Q: What does r2SCAN meta-GGA give for SrIr₃Si₂ [P6/mmm]?
A: The N_4d(E_F) of Sr in states/(eV·Sr atom) is 0.19, the N_5d(E_F) of Ir in states/(eV·Ir atom) is 0.32 and the N_3p(E_F) of Si in states/(eV·Si atom) is 0.20.